{"formula": "vacancy-ordered double perovskite Rb2HfCl6", "sg": "Fm-3m", "xc": "PBEsol", "a-axis lattice constant [Å]": 10.10}
{"formula": "La₄BiAs₂", "sg": "P2₁/m, #11", "xc": "r2SCAN", "a-axis lattice constant [Å]": 4.439, "unit-cell parameter b [Å]": 14.60, "c [Å]": 7.521}
{"formula": "Rb₂SiS₃", "sg": "C2/m, #12", "case": "substitutional Se on the S site (site 1 of 3), dopant: Se, 4.17%", "xc": "HSE06", "remark": "doubtful", "a-axis lattice constant [Å]": 13.50}
{"formula": "Ta₂CrB₂", "sg": "P4/mbm, #127", "case": "substitutional Mn on the Cr site, substituted fraction x = 1/6", "xc": "r2SCAN", "a-axis lattice constant [Å]": 5.902, "c [Å]": 3.229, "avg. dopant–NN distance (4 neighbors) [Å]": 2.386, "volumetric strain based on volume per atom [%]": -0.288}
{"formula": "Y2CuTe", "sg": "P21/m", "case": "Li substituting for Cu, 1 in 8", "xc": "r2SCAN", "a-axis lattice constant [Å]": 4.128, "unit-cell parameter b [Å]": 4.371, "c [Å]": 11.67, "avg. dopant–NN distance (9 neighbors) [Å]": 3.071, "volumetric strain based on volume per atom [%]": 1.415}
{"formula": "TaTi₅O₁₂", "sg": "C2/m, #12", "case": "substitutional S on the O site (site 2 of 5), substituted fraction x = 1/24", "xc": "r2SCAN", "a-axis lattice constant [Å]": 8.998, "unit-cell parameter b [Å]": 6.554, "c [Å]": 7.393, "avg. dopant–NN distance (3 neighbors) [Å]": 2.309, "volumetric strain based on volume per atom [%]": 3.365}
{"formula": "GeSi₅C₅Sn", "sg": "Pm, #6", "case": "substitutional Sb on the Sn site, substituted fraction x = 1/4", "xc": "r2SCAN", "a-axis lattice constant [Å]": 5.790, "unit-cell parameter b [Å]": 3.272, "c [Å]": 8.016, "avg. dopant–NN distance (4 neighbors) [Å]": 2.201, "volumetric strain based on volume per atom [%]": -0.059}
{"formula": "orthorhombic CoSe2", "sg": "Pnnm", "xc": "r2SCAN", "a-axis lattice constant [Å]": 4.882, "unit-cell parameter b [Å]": 5.793, "c [Å]": 3.606}
{"formula": "Hf₃TiS₈", "sg": "P2, #3", "case": "substitutional Bi on the Hf site (site 2 of 3), substituted fraction x = 1/6", "xc": "r2SCAN", "a-axis lattice constant [Å]": 5.716, "unit-cell parameter b [Å]": 7.209, "c [Å]": 6.366, "avg. dopant–NN distance (6 neighbors) [Å]": 2.726, "volumetric strain based on volume per atom [%]": 2.539}
{"formula": "AcCN₂F", "sg": "P2₁/m, #11", "xc": "HSE06", "a-axis lattice constant [Å]": 5.477, "unit-cell parameter b [Å]": 4.138, "c [Å]": 6.676}
{"formula": "beta-BeO", "case": "substitutional As on the O site, substituted fraction x = 1/16", "xc": "HSE06", "a-axis lattice constant [Å]": 4.708, "c [Å]": 2.757, "avg. dopant–NN distance (4 neighbors) [Å]": 2.052, "volumetric strain based on volume per atom [%]": 7.913}
{"formula": "Co₄Ni₃", "sg": "Immm, #71", "xc": "r2SCAN", "a-axis lattice constant [Å]": 2.423, "unit-cell parameter b [Å]": 3.597, "c [Å]": 17.10, "theoretical density [g/cm³]": 9.180, "average nearest-neighbor distance ⟨dNN⟩ [Å]": 2.423, "shortest interatomic distance [Å]": 2.423}
{"formula": "YPd₃AuB", "sg": "P6/mmm, #191", "case": "substitutional Hf on the Y site (18-fold site), substituted fraction x = 1/6", "xc": "r2SCAN", "a-axis lattice constant [Å]": 5.438, "c [Å]": 7.587, "avg. dopant–NN distance (18 neighbors) [Å]": 3.079, "volumetric strain based on volume per atom [%]": -0.718}
{"formula": "SrCa₄Au₂", "case": "(001) slab, thickness t ≈ 8 Å (ordered-cell indices)", "xc": "PBEsol", "a-axis lattice constant [Å]": 6.627, "unit-cell parameter b [Å]": 8.165, "average nearest-neighbor distance ⟨dNN⟩ [Å]": 2.965, "thickness t measured between outermost atomic centres [Å]": 7.324}
{"formula": "BaMgPdZn", "sg": "R3m, #160", "case": "substitutional Ca on the Mg site, substituted fraction x = 1/8", "xc": "r2SCAN", "a-axis lattice constant [Å]": 4.682, "c [Å]": 17.05, "avg. dopant–NN distance (6 neighbors) [Å]": 2.881, "volumetric strain based on volume per atom [%]": 1.849}
{"formula": "K₂Na₃AuO₄", "sg": "C2/m, #12", "xc": "r2SCAN", "a-axis lattice constant [Å]": 5.763, "unit-cell parameter b [Å]": 10.56, "c [Å]": 5.893}
{"formula": "ZrTi₄Pt₃Si₈", "sg": "Pm, #6", "case": "substitutional Pd on the Pt site (site 2 of 3), substituted fraction x = 1/6", "xc": "r2SCAN", "a-axis lattice constant [Å]": 7.172, "unit-cell parameter b [Å]": 3.648, "c [Å]": 9.488, "avg. dopant–NN distance (7 neighbors) [Å]": 2.586, "volumetric strain based on volume per atom [%]": 0.051}
{"formula": "MgHf₂C", "sg": "P6₃/mmc, #194", "case": "substitutional Cd on the Mg site, substituted fraction x = 1/8", "xc": "r2SCAN", "a-axis lattice constant [Å]": 3.277, "c [Å]": 15.59, "avg. dopant–NN distance (12 neighbors) [Å]": 3.262, "volumetric strain based on volume per atom [%]": -0.557}
{"formula": "wolframite-type ScTaO₄", "case": "substitutional Au on the Sc site, substituted fraction x = 1/4", "xc": "HSE06", "a-axis lattice constant [Å]": 4.800, "unit-cell parameter b [Å]": 5.725, "c [Å]": 5.136, "avg. dopant–NN distance (6 neighbors) [Å]": 2.166, "volumetric strain based on volume per atom [%]": 1.231}
{"formula": "TaMnGe", "sg": "P6̄2m, #189", "xc": "PBEsol", "a-axis lattice constant [Å]": 6.414, "c [Å]": 3.530}
{"formula": "Nb3In", "sg": "Pm-3n", "xc": "PBEsol", "a-axis lattice constant [Å]": 5.260, "measured": "a = 5.303 Å (A15)"}
{"formula": "Cu₂HgSiS₂TeSe", "sg": "P1, #1", "xc": "HSE06", "a-axis lattice constant [Å]": 5.716, "unit-cell parameter b [Å]": 5.724, "c [Å]": 6.758, "theoretical density [g/cm³]": 5.822, "average nearest-neighbor distance ⟨dNN⟩ [Å]": 2.312, "average distance from Se to its 4 nearest neighbors [Å]": 2.495}
{"formula": "Y₂Pd₅Cu₅", "sg": "Pmmm, #47", "case": "substitutional Ni on the Pd site (next to 4 Cu, 5 Pd and 3 Y), substituted fraction x = 1/10", "xc": "r2SCAN", "a-axis lattice constant [Å]": 4.284, "unit-cell parameter b [Å]": 4.983, "c [Å]": 8.896, "avg. dopant–NN distance (12 neighbors) [Å]": 2.735, "volumetric strain based on volume per atom [%]": -1.366}
{"formula": "TiAu₂", "sg": "I4/mmm, #139", "case": "substitutional Al on the Au site, substituted fraction x = 1/18", "xc": "r2SCAN", "a-axis lattice constant [Å]": 3.435, "c [Å]": 8.587, "avg. dopant–NN distance (10 neighbors) [Å]": 2.820, "volumetric strain based on volume per atom [%]": 0.074}